DFT results

According to PBEsol+DMFT, the (100) surface of ZrNb2VN4 (Imm2) (4.5 Å film) has a calculated bandgap of 0.00 eV. At the HSE level, the (110) surface plane of cubic Eu₂RuH₆ (#225) (film 7.8 angstroms in thickness) shows a calculated bandgap of 1.24 eV. According to HSE, monoclinic BaSiS₃ (#12) has a calculated bandgap of 3.92 eV. According to HSE, the (112̄0) surface plane of hexagonal TiPo (#194) (film 3.7 angstroms in thickness) has a calculated bandgap of 0.00 eV. At the HSEsol level, tetragonal PtAu₄Ag₄ (#139) shows a calculated bandgap of 0.00 eV. According to HSE, orthorhombic PbSn₃Te₂Se₂ (#65) has a calculated bandgap of 0.25 eV. At the HSE level, the (101̄0) surface plane of NiAs-type CoS (film 14.3 angstroms in thickness) shows a calculated bandgap of 0.00 eV. According to HSE, the (001) surface plane of monoclinic Y₃Te₂S₂ (#12) (film 14.4 angstroms in thickness) has a calculated bandgap of 0.00 eV. At the r2SCAN+rVV10 level, the (010) surface plane of orthorhombic MgLa₂Co₂ (#71) (film 5.7 angstroms in thickness) shows a calculated bandgap of 0.00 eV. At the GGA-PBEsol level, the (112̄0) surface plane of trigonal Au₃Ag₃In₂ (#156) (film 5.9 angstroms in thickness) shows a calculated bandgap of 0.00 eV. At the HISS level, a (100) film of FeCo2Pt (about 7 Å thick, with Ru for the outermost Fe) shows a calculated bandgap of 0.00 eV. According to GGA-PBEsol, tetragonal Cs₄KCuO₂Te (#123) has a calculated bandgap of 0.76 eV.